DFT results

At the HSE06 level, Si on N's site next to interstitial H in β-Si3N4 (P63/m) (charge +1, spin 1/2, on the N site with 3 Si at a mean 1.74 Å, about Cs symmetry, nucleus: N with 3 Si at 1.75 to 1.77 Å, 2.57 Å from the atom with the most spin, mean of 2 alike) (remark: this charge is never the stable one) shows an isotropic ¹⁴N hyperfine coupling a of 26.8 MHz, an axial ¹⁴N hyperfine coupling b (A∥ = a + 2b) of 6.41 MHz, a quadrupole coupling eQVzz/h of ¹⁴N of -1.86 MHz, a field-gradient asymmetry η of 0.53, a net spin on the atom (in its Voronoi cell) of 0.122 electrons and a net s spin on the atom (in its PAW sphere) of 0.010 electrons.